Computed values

| Crystal | System | Functional | Remark | Adsorbed-product state energy with respect to the isolated reactants [eV] |
|---|---|---|---|---|
| clean (0001) surface of ruthenium | reaction HfCp(NMe2)3 → C11H22HfN3* + H* (by C-H scission; HfCp(NMe2)3 = (cyclopentadienyl)tris(dimethylamido)hafnium) at a full inhibitor layer of 3-hexyne (bound by hexyne → C6H9* + ½ H2; 3.2 per nm²), 1.57 nm² surface unit cell | r2SCAN+rVV10 | not checked against measurements; a product has no bond to the surface, and might desorb | 0.38 |